Simulation summary

We ran r²SCAN+U on V4Ti2O9 [#2] and found that its ΔEf is -2.75 eV per atom. When V2MgO5 [#63] is calculated with HSE06, the largest site-resolved magnetic moment is 0.69 Bohr magnetons, the μ0M is 0.00 T and the E(lowest non-FM order) − E(FM) is -7 meV per magnetic atom. When InNaSe2 [#166] is calculated with r²SCAN+rVV10, the ΔEf is -1.01 eV per atom. When dehydroxylated pyrophyllite (Al2Si4O11) [#2] is calculated with r²SCAN+rVV10, the net magnetic moment μ is 0.00 Bohr magnetons per atom. When the (100) surface of NaGdTi2O6 [Pmn21] is calculated with r2SCAN, the surface energy σ is 1.26 J/m^2. When epsilon-FeSi is calculated with r2SCAN, the calculated density is 6.36 g/cm^3, the E_hull (compound itself excluded from the hull) is -18 meV atom⁻¹, the cohesive energy (E_coh) is 4.94 eV per atom and the DOS(EF) is 0.33 per eV per atom. Experiment gives it a density of 6.1 g/cm³. We ran PBEsol+DMFT at 600 K with a fixed double counting on Ga3Fe3Mn2 [#8] (double counting: fixed, bands: pbesol, kelvin: 600) and found that its proportion of states on the magnetic ions at the poorer edge of the DMFT band gap, defined as 0 if the gap is absent or set by a broad band is 0.00 % and its average long-lived magnetic moment of the Mn atoms from DMFT is 3.04 Bohr magnetons. When SrLaMnTaO6 [Pc] is calculated with r²SCAN+U, the modulus of rigidity (G) is 66 GPa and the Young modulus is 172 GPa. We ran r2SCAN on a (110)-oriented PdY3 surface [#62] and found that its surface energy σ is 1.12 J/m^2. When Gd2Mo3O12 [Pba2] is calculated with r²SCAN+U (remark: the magnetic order is undecided), the largest site-resolved magnetic moment is 6.86 Bohr magnetons, the μ0M is 0.00 T and the E(lowest non-FM order) − E(FM) is 0.0 meV per magnetic atom. When a (310)-oriented A15 GaNb3 surface is calculated with PBEsol, the surface energy σ is 2.29 J/m^2. We ran r2SCAN on Au2RhIn [P4/mmm] and found that its volume per atom is 17.0 Å³/atom. We ran diffusion Monte Carlo on cohesion (with LDA's fixed nodes, against r²SCAN) on K2NHS2O6 [#15] and found that its DMC correction to the cohesive energy is -0.04 eV per atom. When AgAlTe2 [I-42d] is calculated with HSE06+D3, the bulk modulus K at the HSE06 level is 54 GPa, the shear modulus (HSE06) is 17 GPa, the HSE06 Young's modulus is 47 GPa, the Debye velocity is 1.984 km/s and the smallest directional shear modulus is 9.9 GPa. We ran r2SCAN on Bi4Cu3Nd3 [#220] (remark: 4f moments left out) and found that its net magnetic moment μ is 0.00 Bohr magnetons per atom. We ran r2SCAN on SnSiO4 [#82] and found that its modulus of rigidity (G) is 13 GPa and its Young modulus is 33 GPa.